[r2SCAN+rVV10] inverse perovskite Ti₃AlN(100) deposited on B1 MgO(100), coincidence cell 2: shortest nearest-neighbour distance across the interface = 2.33 Å, interfacial dipole energy = 2.04 eV
[r2SCAN+rVV10] rhombohedral Ni₃S₂(10-11) deposited on cubic BaSnO₃(100): shortest nearest-neighbour distance across the interface = 2.04 Å, interfacial dipole energy = 0.489 eV
[r2SCAN+rVV10] Pbcn FeAl3Si2(100) on P4/nmm LaCuOS(101): shortest nearest-neighbour distance across the interface = 1.73 Å, interfacial dipole energy = 1.24 eV
[r2SCAN+rVV10] ζ-Fe2N-type W₂C(101) deposited on cubic BAs(111)A, coincidence cell 3: shortest nearest-neighbour distance across the interface = 2.23 Å, interfacial dipole energy = 0.164 eV